| Crystal | Theory | Activation barrier from the separately adsorbed reactants [eV] |
|---|---|---|
| step in which adsorbed CH3C(O)O and adsorbed O react to give adsorbed CH2C(O)O and adsorbed OH on Ru(10-11) | RPBE//rev-vdW-DF2 | 1.91 |